DFT results

According to the Bethe-Salpeter equation (on r2SCAN's bands, from HSE06's gap), LaTaO4 (Cmc21) (gap: HSE06) has a first bright exciton energy (based on the HSE06 gap) of 4.62 eV.
At the the Bethe-Salpeter equation (on r2SCAN's bands, from HSE06's gap) level, LuInO3 (P63cm) (gap: HSE06) shows a first bright exciton energy (based on the HSE06 gap) of 3.34 eV.
At the the Bethe-Salpeter equation (on r2SCAN's bands, from HSE06's gap) level, Li2HfTeO6 (R3) (gap: HSE06) shows a first bright exciton energy (based on the HSE06 gap) of 4.85 eV.
According to the Bethe-Salpeter equation (on r2SCAN's bands, from HSE06's gap), double perovskite Sr2CaTeO6 (gap: HSE06) has a first bright exciton energy (based on the HSE06 gap) of 5.20 eV.
At the the Bethe-Salpeter equation (on r2SCAN's bands, from HSE06's gap) level, BiZn2VO6 (P-1) (gap: HSE06) shows a first bright exciton energy (based on the HSE06 gap) of 3.50 eV.
According to the Bethe-Salpeter equation (on r2SCAN's bands, from HSE06's gap), double perovskite lanthanum magnesium titanate (gap: HSE06) has a first bright exciton energy (based on the HSE06 gap) of 4.22 eV.